{"compound": "SnS-type SnSiSeTe monolayer with Si and Te on top and Sn and Se on the bottom", "system": "optimized from a polar starting geometry", "method": "r2SCAN meta-GGA", "remark": "not checked against measurements; the polarization's branch is taken from another method; another form is lower than the polar one", "in-plane 2D polarization [pC/m]": 427, "effective charge of a metal atom over its polar displacement [e]": 5.4}